| compound | space group | system | method | remark | result |
|---|---|---|---|---|---|
| 4H-SiC | - | point defect Se_C, 4H structure, h site of the C sublattice, defect charge +2, scattering by free carriers omitted, mean over directions | HSE06 (partly with r²SCAN force constants) + T-matrix and Boltzmann transport | the same calculation in r2SCAN missed its lab check on dopants that give free carriers; the defect's scattering is probably a little low | lattice thermal conductivity at room temperature for a defect concentration of 1 × 10¹⁷ cm⁻³ 468 W m-1 K-1; kL (300 K, defect conc. 1e18 cm⁻³) 444 W m-1 K-1; lattice thermal conductivity (LTC) with 1 × 10^19 defects/cm^3 at room temperature 347 W m-1 K-1; κ_latt(300 K) at a defect concentration of 1×10²⁰ cm⁻³ 185 W m-1 K-1 |
| isolated neutral Sn–Hf atom pair | - | spin-polarized (unrestricted), lowest state found | scalar-relativistic r²SCAN | - | net number of unpaired electrons at 1.5 Å 2; net number of unpaired electrons at 2 Å 0.00; net number of unpaired electrons at 2.2 Å 0.00; net number of unpaired electrons at 2.4 Å 0.00 |
| rutile SnO2 | P42/mnm, no. 136 | point defect Y_Sn, q = -1, defect density 1×10²⁰ cm⁻³, without phonon-carrier scattering | HSE06 (partly with r²SCAN force constants) + T-matrix and Boltzmann transport | the same calculation in r2SCAN missed its lab check on dopants that give free carriers; the defect's scattering is probably a little low | average rate of phonon scattering by defects at 1.5 THz from bond-stiffness changes alone 0.55 ns⁻¹; average rate of phonon scattering by defects at 2 THz from bond-stiffness changes alone 6.5 ns⁻¹; average rate of phonon scattering by defects at 3 THz from bond-stiffness changes alone 43 ns⁻¹; average rate of phonon scattering by defects at 4 THz from bond-stiffness changes alone 33 ns⁻¹; average rate of phonon scattering by defects at 6 THz from bond-stiffness changes alone 49 ns⁻¹; average rate of phonon scattering by defects at 8 THz from bond-stiffness changes alone 68 ns⁻¹ |
| the aqueous oxidation of the Si-Si bond of SiH2(OH)-SiF3 (a cluster model of silicon) by HO2⁻ | - | 3 further explicit waters, etchant at 1 mol/L, multistep oxidation | PBE0-D3(BJ)/SMD//B3LYP-D4 | this method missed its lab check | Gibbs free energy of association of the separated reactants into the reactant complex at 25 °C -23.4 kJ mol⁻¹; ΔG(separated reactants → TS1) for Si-O formation with 3 H transfers at 25 °C -12.3 kJ mol⁻¹; Gibbs free energy of the intermediate (bond intact) relative to the separated reactants at 25 °C -58.8 kJ mol⁻¹; Gibbs free energy change from the free reactants to the second transition state (Si–O bond forms as the Si–Si and O–O bonds break, with 3 hydrogen transfers) at 25 °C -35.6 kJ mol⁻¹; G(product complex) − G(separated reactants) at 25 °C -621.2 kJ mol⁻¹ |
| bare CoSi2(111) slab whose topmost trilayer is Si–Co–Si | - | Cl atom (in C2H6ClSi; bonded to Si) of reacted SiMe2Cl2 (split into C2H6ClSi (on Co) and Cl (on Co and Si)), coverage 0.91 × 10¹⁴ cm⁻² | RPBE ΔSCF on r²SCAN+rVV10 geometries | its lab check passed, but had no case like this; other products may be lower | chlorine 2p3/2 electron binding energy below the Fermi level after calibration against a single experimental peak 198.29 eV |
| reaction 1/4 TiSi2(s) + SiH3Cl(g) → 3/2 Si(s) + 1/4 TiCl4(g) + 3/2 H2(g) | - | - | RPBE//rev-vdW-DF2 | this method missed its lab check, putting depositions too far uphill | electronic reaction energy ΔEr -0.10 eV; Gibbs free energy of reaction at 200 °C and 1 bar partial pressure of each gas -0.44 eV; Gibbs free energy of reaction at 300 °C and 1 bar partial pressure of each gas -0.50 eV; Gibbs free energy of reaction at 400 °C and 1 bar partial pressure of each gas -0.57 eV |
| O/h-BN (one atom on a pristine free-standing monolayer) | - | - | transition-state theory on RPBE-D3(0) on r²SCAN+rVV10 geometries | not checked against measurements; bonds of the sheet break open; the atom probably desorbs more easily than it passes; rough, by a factor of ten or more; no tunnelling | common logarithm of the rate per second of passage over the barrier through the sheet, from where it lands, at 25 °C -48.0; common logarithm of the rate per second of passage over the barrier through the sheet, from where it lands, at 400 °C -14.0 |
| hexagonal GaN | - | O_N-F_i complex, charge 0, atom: O with 3 Ga at 1.86 to 1.96 Å and 1 F at 2.22 Å, part of the defect | HSE06 ΔSCF on r²SCAN geometries | such values missed their lab check | O 1s core-level binding energy shift relative to substitutional O on the N site in charge state +1 -1.52 eV |
| surface reaction CH2C(O)CHNCH* + O* ⟶ CH2C(O)CHNC* + OH* on the Cu(111) slab | - | - | optB88-vdW//rev-vdW-DF2 | not checked against measurements | surface reaction energy ΔE, each adsorbate in its own cell -0.37 eV |
| a rearranged form of α-cristobalite SiO2(101) with NH2, after replacing 3.7 NH2 per nm² by Cl | - | 1.63 nm² cell | r²SCAN+rVV10 | the surface is metastable, as it has a lower form | highest occupied energy level in the top half of the slab with respect to vacuum -6.92 eV; CBM of the slab's upper half vs. vacuum -1.48 eV |
| reaction Mo(CH2CHCH2)Cp(CO)2* + O* → Mo(CH2CHCH)Cp(CO)2* + OH* on Mo(110) | - | - | optB88-vdW//rev-vdW-DF2 | the same calculation in rev-vdW-DF2 missed its lab check | reaction barrier referenced to the separately adsorbed reactants 1.69 eV |
| Si-doped polar orthorhombic HfO2 (Pca2₁) with Si on 6.25% of cation sites | - | (001) thin film, -3% epitaxial strain, one Hf30Si2O64 SQS supercell, lowest unconstrained path found for ferroelectric switching of 32 f.u. | r²SCAN+rVV10 | - | volume per cation site (TS) 31.72 Å3; calculated bandgap energy (at the transition state) 4.8 eV |